compound; space group; case; method; remark; surface formation energy [J/m²]; observed
InGaO3; R-3; (0001) surface, 18.6 Å film; SevenNet-l3i5 (machine-learned potential); -; 1.0; -
2H-silver aluminate (112̄0); -; film 4.3 angstroms in thickness; MACE-MPA-0 (machine-learned potential); -; 1.2; -
zirconium nitride (101̄0); P6₃/mmc, #194; film 11.0 angstroms in thickness; PET-OMAD-S (machine-learned potential); -; 2.1; -
GaAl₂AsSb₂ (112̄0); P3m1, #156; film 8.6 angstroms in thickness; DFT (PBEsol); doubtful: it includes the strain energy of another functional's geometry; 0.6; -
CoNiSi₄ (100); Pmmn, #59; film 7.5 angstroms in thickness; r2SCAN meta-GGA; doubtful: it includes the strain energy of another functional's geometry; 1.7; -
cubic gallium nitride (110); -; film 7.9 angstroms in thickness; PET-OMAD-S+D3(BJ) (machine-learned potential); -; 2.3; -
Al; Fm-3m; (111) surface, 20.9 Å film; DFT (PBEsol); -; 0.9; Al (Fm-3m): mean surface energy = 1.08 J/m² (polycrystal)
Pd₄Co₂Si₃ (010); Amm2, #38; film 20.6 angstroms in thickness; SevenNet-0 (machine-learned potential); -; 1.7; -
FeCo₂Pt (110); Pmmm, #47; film 8.4 angstroms in thickness; EAM (force field); -; 2.2; -
CsKSe (110); F4̄3m, #216; film 11.3 angstroms in thickness; WC; doubtful: it includes the strain energy of another functional's geometry; 0.2; -
LaRhSi₃ (100); I4mm, #107; film 4.2 angstroms in thickness; optB88-vdW; doubtful: it includes the strain energy of another functional's geometry; 1.3; -
rock-salt hafnium nitride (001); -; film 11.3 angstroms in thickness; r2SCAN meta-GGA; doubtful: it includes the strain energy of another functional's geometry; 1.7; -